Formula; Space group; System; Theory; Remark; Result
Y3Rh2NiIn3; P-62m, No. 189; -; HISS; -; density of states within about 0.2 eV of the Fermi level 0.435 states/eV per atom
(001) Ti3Ni2Si4 surface; C2/m, No. 12; 6.8 Å thick film; r²SCAN; -; density of states within about 0.2 eV of the Fermi level 0.675 states/eV per atom
ZrTi4Mn; C2/m, No. 12; -; optPBE-vdW; -; density of states within about 0.2 eV of the Fermi level 0.910 states/eV per atom
(100) Co5Pt4 surface; I4/mmm, No. 139; 7.8 Å thick film; PBEsol; -; "density of states within about 0.2 eV of the Fermi level 1.146 states/eV per atom; spin polarisation near the Fermi level -57.63 %; largest spin moment on one atom 2.008 μB"
(001) NbWB surface; Cmcm, No. 63; 7.9 Å thick film; r2SCAN+SOC; -; density of states within about 0.2 eV of the Fermi level 0.556 states/eV per atom
Fe2C; -; (010) film, about 10 Å thick, with Ni for the outermost Fe; r²SCAN; -; "density of states within about 0.2 eV of the Fermi level 0.503 states/eV per atom; spin polarisation near the Fermi level -19.06 %; largest spin moment on one atom 2.624 μB"
(111) NbRh3 surface; Pm-3m, No. 221; 11.1 Å thick film; PBEsol; -; density of states within about 0.2 eV of the Fermi level 0.873 states/eV per atom
MnAl3; -; slab cut parallel to the (100) plane, approximately 9 Å thick, with Ga on the outermost Al sites; r²SCAN; -; "density of states within about 0.2 eV of the Fermi level 0.399 states/eV per atom; spin polarisation near the Fermi level 29.59 %; largest spin moment on one atom 4.061 μB"
(11-20) CoAg surface; P3m1, No. 156; 6.7 Å thick film; PBEsol; -; "density of states within about 0.2 eV of the Fermi level 0.749 states/eV per atom; spin polarisation near the Fermi level -60.64 %; largest spin moment on one atom 1.873 μB"
CaRuSn; -; (100) film, about 9 Å thick (on the ordered crystal's own axes), with Cd for the outermost Ca; EV93; doubtful: a label or description may not fit the structure that was computed; density of states within about 0.2 eV of the Fermi level 0.847 states/eV per atom
(100) SrAu2Al2 surface; I4/mmm, No. 139; 4.3 Å thick film; rev-vdW-DF2; -; density of states within about 0.2 eV of the Fermi level 0.851 states/eV per atom
LaSc2NO2; P-3m1; (11-20) surface, 9.7 Å film; r²SCAN; -; density of states within about 0.2 eV of the Fermi level 0.290 states/eV per atom
(010) ZrRhGe surface; Pnma, No. 62; 8.0 Å thick film; OFR2; -; density of states within about 0.2 eV of the Fermi level 0.640 states/eV per atom
PdBr3; C2/m, No. 12; freestanding sheet, 3L; rVV10; doubtful: the cells may differ in a second way, such as a distortion that only some of them made, so their differences needn't come from the stated change; density of states within about 0.2 eV of the Fermi level 0.830 states/eV per atom
(111) La6In2N surface; Fm-3m, No. 225; 5.8 Å thick film; HSE06; -; density of states within about 0.2 eV of the Fermi level 1.054 states/eV per atom
(110) Ta4WMo5 surface; P4/mmm, No. 123; 9.0 Å thick film; WC; doubtful; density of states within about 0.2 eV of the Fermi level 0.727 states/eV per atom
(110) Ag5Al2 surface; I4/mmm, No. 139; 10.8 Å thick film; r2SCAN+D3(BJ)-ATM; -; density of states within about 0.2 eV of the Fermi level 0.330 states/eV per atom
(010) Y2RhSn surface; P2_1/m, No. 11; 3.9 Å thick film; TM; -; density of states within about 0.2 eV of the Fermi level 0.844 states/eV per atom
Ba3Ag2Sn2; -; slab cut parallel to the (001) plane, approximately 8 Å thick, indexed in the ordered unit cell, with In on the outermost Sn sites; r²SCAN; -; density of states within about 0.2 eV of the Fermi level 1.089 states/eV per atom
(110) TaMo surface; I4/mmm, No. 139; 4.8 Å thick film; PBEsol; -; density of states within about 0.2 eV of the Fermi level 1.103 states/eV per atom
(110) CoNiAs surface; F-43m, No. 216; 9.5 Å thick film; r2SCAN+rVV10; -; density of states within about 0.2 eV of the Fermi level 0.625 states/eV per atom
PtNi3Al4; I4/mmm; (100) surface, 10.3 Å film; HISS; -; density of states within about 0.2 eV of the Fermi level 0.366 states/eV per atom
CoPt2Cu; -; slab cut parallel to the (110) plane, slab thickness of about 8 Å; r²SCAN; -; "density of states within about 0.2 eV of the Fermi level 0.753 states/eV per atom; spin polarisation near the Fermi level -37.67 %; largest spin moment on one atom 2.254 μB"
(110) Y3ScAg2 surface; P4/mmm, No. 123; 7.5 Å thick film; HSE03; -; density of states within about 0.2 eV of the Fermi level 1.085 states/eV per atom
(110) MgSc2Zn surface; P4/mmm, No. 123; 9.4 Å thick film; optB86b-vdW; -; density of states within about 0.2 eV of the Fermi level 1.422 states/eV per atom
Ag4Cu; -; slab cut parallel to the (0001) plane, approx. thickness: 11 Å, orientation: {111} (parent cubic basis); r²SCAN; -; density of states within about 0.2 eV of the Fermi level 0.265 states/eV per atom
(11-20) SrCaNiZn surface; R3m, No. 160; 6.3 Å thick film; PBEsol; -; density of states within about 0.2 eV of the Fermi level 0.698 states/eV per atom
(001) vanadium monoxide surface; P4/nmm, No. 129; 8.9 Å thick film; LDA+SOC; -; "density of states within about 0.2 eV of the Fermi level 0.935 states/eV per atom; largest spin moment on one atom 0.778 μB; largest orbital moment on one atom, in size 0.003 μB"
(010) YNiAl3 surface; Pnma, No. 62; 4.0 Å thick film; rev-vdW-DF2; -; density of states within about 0.2 eV of the Fermi level 0.971 states/eV per atom
Y2CrMoCSi2; Cm, No. 8; -; r2SCAN+rVV10; -; density of states within about 0.2 eV of the Fermi level 0.303 states/eV per atom
MoPt2Ag; P4/mmm, No. 123; -; OFR2; -; "density of states within about 0.2 eV of the Fermi level 0.572 states/eV per atom; mean Fermi velocity 5.393 10⁵ m/s"
(11-20) Ti2GaC surface; R-3m, No. 166; 9.1 Å thick film; r²SCAN; -; density of states within about 0.2 eV of the Fermi level 0.650 states/eV per atom